| Compound | Symmetry | Functional | Average distance from Zr to its 4 nearest neighbors [Å] |
|---|---|---|---|
| ZrTiSi2O8 | #1 | GGA-PBEsol | 1.945 |